Simulation summary

Ti$_{2}$CuPb in P4/mmm, No. 123 by PET-OMat-S (machine-learned potential) (remark: without LO-TO splitting) -> top zone-centre optical mode 269 cm-1
AlBP2 in P-4m2, -1.5% uniaxial strain along [110] by PBEsol+D3(BJ) -> computed energy gap 0.2 eV
CsGeSbI6 in P312 by r2SCAN+SOC -> cell volume per atom 51 Å³ per atom
TiMoSe$_{4}$ in P-6m2, No. 187 by BEEF-vdW (remark: without LO-TO splitting) -> top zone-centre optical mode 325 cm-1
Ca$_{5}$Mg in P-62m, No. 189 by r2SCAN meta-GGA -> formation energy per atom 0.0 eV/atom
AlGa3Si2O10 in Pnn2 by DFT (PBEsol) -> m$_{h}$* (harmonic average over directions) 3.494 m_e, Voigt–Reuss–Hill shear modulus 71.77 GPa, isotropic Young's modulus in the Voigt–Reuss–Hill (VRH) scheme 184.1 GPa, highest Γ-point phonon frequency of the simulation cell 1056 cm-1, mixing enthalpy with respect to Pnnm Al$_{2}$SiO$_{5}$ and Pnnm Ga$_{2}$SiO$_{5}$ 3.104 meV atom⁻¹, ν (Hill average) 0.283
MgLuNO in P4/mmm, No. 123, cell parameters taken from MgScNO by DFT-LDA -> computed energy gap 0.0 eV
RbKCl$_{2}$F$_{2}$ in Cmcm, No. 63 by r2SCAN meta-GGA -> cell volume per atom 23 Å³ per atom
Li$_{2}$MgGeSe$_{2}$S$_{2}$ in C2, No. 5 by r2SCAN+SOC -> mixing enthalpy with respect to I-4 Li$_{2}$MgGeS$_{4}$ and I-4 Li$_{2}$MgGeSe$_{4}$ 5.013 meV atom⁻¹
BaSnO2 in Pmmn by r2SCAN+D3(BJ) (remark: doubtful) -> effective mass of electrons 0.95 m_e
HfCl$_{2}$IBr in Pc, No. 7 by PET-OMat-S+D3(BJ) (machine-learned potential) -> formation energy per atom -1.8 eV/atom
Ti$_{2}$PtRe in P4/mmm, No. 123 by r2SCAN meta-GGA -> formation energy per atom -0.8 eV/atom
BaGeF in R-3m, No. 166 by vdW-DF3-opt2 -> D(E) averaged from about 0.2 eV below to about 0.2 eV above E$_{F}$ 0.106 states/eV per atom
Li2CaSi in F-43m by r2SCAN meta-GGA -> cell volume per atom 20 Å³ per atom
Ce$_{2}$FeCo$_{3}$P$_{4}$ in C222, No. 21 by optB86b-vdW (remark: doubtful: it includes the strain energy of another functional's geometry) -> mixing enthalpy with respect to I4/mmm CeFe$_{2}$P$_{2}$ and I4/mmm CeCo$_{2}$P$_{2}$ 13.68 meV atom⁻¹
Li$_{2}$Ba$_{2}$ZrS$_{5}$ in C2/m, No. 12, +1% biaxial strain parallel to (001), zero out-of-plane strain by DFT (PBEsol) -> computed direct gap E$_{g}$,dir 1.200 eV